{"compound": "ScAlO₃", "space_group": "R3c", "method": "PBE", "cell length a [Å]": 5.111, "c [Å]": 13.32, "D_calc [g/cm3]": 3.963, "average nearest-neighbor distance [Å]": 1.928, "average distance from Al to its 6 nearest neighbors [Å]": 1.943, "observed": "ScAlO3 (perovskite, Pnma): density 4.28 g/cm³"}
{"compound": "MgHf₂N₃I", "space_group": "P4/mmm", "system": "point defect Cu(Mg), 1 of 4 replaced", "method": "PBE", "cell length a [Å]": 3.163, "c [Å]": 10.72, "⟨d_NN⟩ (dopant site, 6-fold coordination) [Å]": 2.314, "volumetric strain based on volume per atom [%]": 0.606}
{"compound": "Sc₂Pb", "space_group": "P6₃/mmc", "method": "PBE", "cell length a [Å]": 5.123, "c [Å]": 6.247, "D_calc [g/cm3]": 6.949, "average nearest-neighbor distance [Å]": 3.013, "shortest interatomic contact [Å]": 2.958}
{"compound": "TiMoCS", "space_group": "P6̄m2", "system": "point defect P(S) (next to 6 Mo), x_P = 12.5%", "method": "PBE", "cell length a [Å]": 3.214, "c [Å]": 11.33, "⟨d_NN⟩ (dopant site, 6-fold coordination) [Å]": 2.506, "volumetric strain based on volume per atom [%]": -0.242}